When VGe2Sb (R3m) (+0.8% biaxial strain in the (0001) plane) is calculated with PBEsol, the N(E) within ~0.2 eV of EF is 0.755 states/eV per atom, the avg. Fermi velocity vF is 2.472 10⁵ m/s, the energy difference ΔE with respect to the unstrained lattice is 0.818 meV per atom and the average in-plane stress (tensile positive) is 0.959 GPa. We ran LAK on rhombohedral In5NAs4 (R3m) and found that its N(E) within ~0.2 eV of EF is 0.057 states/eV per atom. When beta-WB (Cmcm) (+1.5% uniaxial strain along [001]) is calculated with r²SCAN, the N(E) within ~0.2 eV of EF is 0.364 states/eV per atom, the avg. Fermi velocity vF is 7.083 10⁵ m/s, the energy difference ΔE with respect to the unstrained lattice is 3.089 meV per atom and the stress along the uniaxial loading direction (positive for tension) is 6.418 GPa. We ran r²SCAN on rhombohedral Si4GeSn3 (R3m) (under biaxial strain of -0.8% in the (0001) plane) and found that its N(E) within ~0.2 eV of EF is 0.152 states/eV per atom. We ran PBE+D3(BJ) on tetragonal SnCuO2 (P4mm) and found that its N(E) within ~0.2 eV of EF is 0.434 states/eV per atom and its avg. Fermi velocity vF is 3.303 10⁵ m/s. When trigonal VSnHfSe6 (P3m1) (cell parameters taken from VSnPtSe6) is calculated with rev-vdW-DF2, the N(E) within ~0.2 eV of EF is 0.370 states/eV per atom, the spin polarization P close to the Fermi level is 68.48 % and the largest local magnetic moment (spin contribution) is 1.376 μB. We ran LDA on V2AlC MAX phase (+3% uniaxial deformation along [0001], cell otherwise fixed) and found that its N(E) within ~0.2 eV of EF is 0.567 states/eV per atom, its energy difference ΔE with respect to the unstrained lattice is 10.71 meV per atom and its stress along the uniaxial loading direction (positive for tension) is 9.700 GPa. We ran PBE on monoclinic W3Mo5 (P2/m) (remark: doubtful) and found that its N(E) within ~0.2 eV of EF is 0.523 states/eV per atom. When orthorhombic GePbCSn (Pmm2) is calculated with rSCAN, the N(E) within ~0.2 eV of EF is 0.240 states/eV per atom and the avg. Fermi velocity vF is 6.841 10⁵ m/s. We ran PBEsol on tetragonal Ru2GeSi (P4/mmm) and found that its N(E) within ~0.2 eV of EF is 0.151 states/eV per atom and its avg. Fermi velocity vF is 8.613 10⁵ m/s. When alpha-WP2 is calculated with rev-vdW-DF2, the N(E) within ~0.2 eV of EF is 0.303 states/eV per atom. When HfNbO4 (P-4m2) (on the lattice of HfTiO4) is calculated with LDA, the N(E) within ~0.2 eV of EF is 0.677 states/eV per atom.